Computed values

| formula | case | functional | remark | shortest Mo–Si bond length between adsorbate and surface [angstrom] | longest Mo-C bond length in the adsorbate [angstrom] | longest C-O bond length in the adsorbate [angstrom] |
|---|---|---|---|---|---|---|
| Mo(CO)₅ adsorbed on the silicon-terminated (112) face of tetragonal MoSi₂ already carrying 15.7 silicon adatoms per square nanometer | A = 1.65 nm² | rev-vdW-DF2 | the search may have missed a lower arrangement of the layer; the layer is metastable | 2.67 | 2.07 | 1.16 |